DFT results

* O4SnZn2 (P4_122), N interstitial, μ_i = μ_i(pure element) for every species: hybrid DFT (HSE06) (remark: a lower state may be missing; not checked against measurements) formation energy ΔE_f with the Fermi level at the center of the bandgap 4.00 eV, defect charge state q (E_F at midgap) 1 e, ΔE_f(q = +3) with the Fermi energy at the VBM -0.29 eV, ΔE_f(q = +2) with the Fermi energy at the VBM 0.78 eV, ΔE_f(q = +1) with the Fermi energy at the VBM 2.35 eV, ΔE_f(q = 0) with the Fermi energy at the VBM 4.61 eV
* AlAs8Ga7 (F-43m), Te at the As position, site 16e of an ordered alloy, 4 Ga neighbours, ⟨d⟩ = 2.46 Å, all Δμ = 0 (elemental references): hybrid DFT (HSE06) (remark: not checked against measurements) formation energy ΔE_f with the Fermi level at the center of the bandgap 0.38 eV, defect charge state q (E_F at midgap) 1 e, ΔE_f(q = +1) with the Fermi energy at the VBM -0.36 eV
* HfO4Zr (Cmmm), Li at the Zr position, μ_i = μ_i(pure element) for every species: hybrid DFT (HSE06) (remark: a hybrid suits this metal reservoir poorly; not checked against measurements) formation energy ΔE_f with the Fermi level at the center of the bandgap 6.83 eV, defect charge state q (E_F at midgap) -3 e, ΔE_f(q = +3) with the Fermi energy at the VBM 8.67 eV, ΔE_f(q = +2) with the Fermi energy at the VBM 8.99 eV, ΔE_f(q = +1) with the Fermi energy at the VBM 9.98 eV, ΔE_f(q = -3) with the Fermi energy at the VBM 14.87 eV
* Al7BN8 (Cm), Au interstitial, ordered alloy, chemical potentials referenced to the elemental phases: hybrid DFT (HSE06) (remark: a lower state may be missing; not checked against measurements) formation energy ΔE_f with the Fermi level at the center of the bandgap 4.74 eV, defect charge state q (E_F at midgap) 1 e, ΔE_f(q = +1) with the Fermi energy at the VBM 2.22 eV, ΔE_f(q = -1) with the Fermi energy at the VBM 9.63 eV, ΔE_f(q = -2) with the Fermi energy at the VBM 14.09 eV, ΔE_f(q = -3) with the Fermi energy at the VBM 18.62 eV
* rutile GeO2 (P4_2/mnm), Nb at the Ge position, μ_i = μ_i(pure element) for every species: r2SCAN with HSE06 band edges (remark: not checked against measurements) formation energy ΔE_f with the Fermi level at the center of the bandgap -3.18 eV, defect charge state q (E_F at midgap) 1 e
* alpha-MoO3 (Pnma), Au at the Mo position, growth conditions chosen to minimise the dopant's formation energy, chemical potentials of 0 eV (Au) and -4.98 eV (Mo) referenced to the elements: r2SCAN+rVV10 with HSE06 band edges (remark: not checked against measurements) formation energy ΔE_f with the Fermi level at the center of the bandgap 5.53 eV
* luzonite Ga3AlAs4 (P-43m), interstitial Mn, an ordered alloy, with the pure elements as reservoirs: rev-vdW-DF2 with HSE06 band edges (remark: a lower state may be missing; not checked against measurements) formation energy ΔE_f with the Fermi level at the center of the bandgap 2.25 eV, defect charge state q (E_F at midgap) 2 e
* MgAl2O4 spinel (Fd-3m), Li on Al's site, with the pure elements as reservoirs: r2SCAN with HSE06 band edges (remark: not checked against measurements) formation energy ΔE_f with the Fermi level at the center of the bandgap 4.56 eV, defect charge state q (E_F at midgap) -2 e
* zinc-blende CdTe (F-43m), Se on Te's site, with the pure elements as reservoirs: rev-vdW-DF2 with HSE06 band edges (remark: not checked against measurements) formation energy ΔE_f with the Fermi level at the center of the bandgap -0.37 eV, defect charge state q (E_F at midgap) 0.00 e
* AlGa3P4 (P-43m), Ni at the Al position, ordered alloy, chemical potentials referenced to the elemental phases: rev-vdW-DF2 with HSE06 band edges (remark: not checked against measurements) formation energy ΔE_f with the Fermi level at the center of the bandgap 2.00 eV, defect charge state q (E_F at midgap) -1 e
* zircon-type O4SiZr, Er at the Si position, μ_i = μ_i(pure element) for every species: hybrid DFT (HSE06) (remark: the guest's 4f shell is frozen; not checked against measurements) formation energy ΔE_f with the Fermi level at the center of the bandgap 2.89 eV, defect charge state q (E_F at midgap) -1 e, ΔE_f(q = -1) with the Fermi energy at the VBM 6.12 eV
* rhombohedral Sb2Te3, Cu at the Sb position, μ_i = μ_i(pure element) for every species: hybrid DFT (HSE06) (remark: an unsure finite-size correction; not checked against measurements) formation energy ΔE_f with the Fermi level at the center of the bandgap -0.34 eV, ΔE_f(q = -2) with the Fermi energy at the VBM 0.13 eV
* Aurivillius-phase Bi2O9SrTa2 (Cmc2_1), Au at the Bi position, μ_i = μ_i(pure element) for every species: r2SCAN with HSE06 band edges (remark: not checked against measurements) formation energy ΔE_f with the Fermi level at the center of the bandgap 3.88 eV, defect charge state q (E_F at midgap) 0.00 e
* PbZrO3 (Pbam), Be on Zr's site, with the pure elements as reservoirs: r2SCAN with HSE06 band edges (remark: not checked against measurements) formation energy ΔE_f with the Fermi level at the center of the bandgap 5.01 eV, defect charge state q (E_F at midgap) -2 e
* rhombohedral Bi2Te3 (R-3m), Ar interstitial, μ_i = μ_i(pure element) for every species: hybrid DFT (HSE06) (remark: a lower state may be missing; not checked against measurements) formation energy ΔE_f with the Fermi level at the center of the bandgap 2.16 eV, defect charge state q (E_F at midgap) 0.00 e, ΔE_f(q = +2) with the Fermi energy at the VBM 2.00 eV, ΔE_f(q = 0) with the Fermi energy at the VBM 2.16 eV
* CN4Si2 (Aea2), Sc at the Si position, μ_i = μ_i(pure element) for every species: hybrid DFT (HSE06) (remark: a hybrid suits this metal reservoir poorly; not checked against measurements) formation energy ΔE_f with the Fermi level at the center of the bandgap -0.43 eV, defect charge state q (E_F at midgap) -1 e, ΔE_f(q = +1) with the Fermi energy at the VBM 1.73 eV, ΔE_f(q = 0) with the Fermi energy at the VBM 1.82 eV, ΔE_f(q = -1) with the Fermi energy at the VBM 2.46 eV
* AlGaSb2 (P-4m2), Rh at the Ga position, ordered alloy, chemical potentials referenced to the elemental phases: r2SCAN+rVV10 with HSE06 band edges (remark: a lower state may be missing; not checked against measurements) formation energy ΔE_f with the Fermi level at the center of the bandgap 1.70 eV, defect charge state q (E_F at midgap) 0.00 e
* rhombohedral AlLaO3, Y at the Al position, μ_i = μ_i(pure element) for every species: rev-vdW-DF2 with HSE06 band edges (remark: not checked against measurements) formation energy ΔE_f with the Fermi level at the center of the bandgap 1.84 eV, defect charge state q (E_F at midgap) 0.00 e
* rock-salt PbSe, Si at the Pb position, μ_i = μ_i(pure element) for every species: hybrid DFT (HSE06) (remark: not checked against measurements) formation energy ΔE_f with the Fermi level at the center of the bandgap 1.39 eV, defect charge state q (E_F at midgap) 2 e, ΔE_f(q = +2) with the Fermi energy at the VBM 0.67 eV, ΔE_f(q = 0) with the Fermi energy at the VBM 1.69 eV
* BiSbTe3 (P2/m), As at the Bi position, ordered alloy, chemical potentials referenced to the elemental phases: hybrid DFT (HSE06) (remark: an unsure finite-size correction; not checked against measurements) formation energy ΔE_f with the Fermi level at the center of the bandgap 0.76 eV, defect charge state q (E_F at midgap) 0.00 e, ΔE_f(q = 0) with the Fermi energy at the VBM 0.76 eV